First-principles data

At the harmonic transition-state theory on rev-vdW-DF2 level, the reaction Ru(PhEt)(chd)* → Ru(cyclo[C(CHCH3)CHCHCHCHCH])(chd)* + H* on Ru(0001) precovered with 1.3 PhEt per nm² (1.59 nm² cell, PhEt: ethylbenzene, chd: 1,3-cyclohexadiene) (remark: this method missed its lab check on clean surfaces' barriers; any barrier to entering the layer is left out; may be too fast, as any rise to the separated fragments isn't counted) shows a log10 of the reactive uptake coefficient at 300 °C, excluding site blocking by the layer of 0.0.

According to harmonic transition-state theory on r2SCAN+rVV10//rev-vdW-DF2, the reaction MoO2Br2* → MoO2Br* + Br* on Mo(110) precovered with 5.3 H per nm² (1.12 nm² cell) (remark: the same calculation in rev-vdW-DF2 missed its lab check on clean surfaces' barriers; may be too fast, as any rise to the separated fragments isn't counted) has a log10 of the reactive uptake coefficient at 300 °C, excluding site blocking by the layer of 0.0.

According to harmonic transition-state theory on RPBE//rev-vdW-DF2, Si$_2$H$_6$* → 2 SiH$_3$* on Cl-precovered Rh(111) (4.0 Cl/nm²) (1.01 nm² surface supercell) (remark: the path may rise further; any barrier to entering the layer is left out; only an estimate, as no saddle converged; further bonds break past the saddle) has a log10 of the reactive uptake coefficient at 300 °C, excluding site blocking by the layer of -7.1.